DFT results

Calculations on a B(C) center (next to 3 Nb and 1 Si) in TaNb2SiC4 (space group P3m1) (on 1 of 16 sublattice sites) with DFT-HSE06 yield an energy of substitution of 0.61 eV.